| Compound | Space group | System | Functional | Remark | Result |
|---|---|---|---|---|---|
| ZnGaInO4 | P2/m | F_i–Li_Zn complex, Ga and Zn ordered in rows, charge +1, spin 3/2, about C1 symmetry, nucleus: Zn with 4 O at 1.94 to 1.98 Å, 4.22 Å from the atom with the most spin | PBEsol on HSE06 geometries | - | quadrupole coupling eQVzz/h of ⁶⁷Zn -5.50 MHz; net spin on the atom (in its Voronoi cell) 0.026 electrons |
| a 3-atom Co cluster on bare C54-TiSi2(001) | - | lowest form found, including any reaction with the surface | r2SCAN+rVV10 | this method missed its lab check; may include a change of the surface itself; it reacts with the surface, and a lower structure may well be missing; the thin slab distorts; the surface is metastable, as it has a lower form | binding energy per atom against isolated adatoms (positive if bound) 0.19 eV; binding energy per atom against free atoms (positive if bound) 5.50 eV |
| ordered AlSb0.5As0.5 | P-4m2 | F_i, an ordered alloy | r2SCAN+rVV10 with HSE06 band edges | a lower state may be missing | lowest stable charge -1 e |
| formation of [Ga(C10H8N2)(H2O)4]³⁺ from [Ga(H2O)6]³⁺ and C10H8N2 in aqueous solution with release of 2 H2O | - | ligand, in any protonation state: 2,2′-bipyridine | r2SCAN-D4/SMD//B3LYP-D4 with no outer waters | the same calculation in ωB97M-V/SMD missed its lab check; the method's mean absolute error on like measurements is 10.1 log units | log10 of the binding constant at 25 °C 14.1 |